MACE-MPA-0 (machine-learned potential) run on YGaO3 [Pm-3m] finished: bulk modulus = 189 GPa
PBEsol run on VNiSi3 [P2/m] finished: mean distance from the V site to its 14 nearest neighbours = 2.889 Å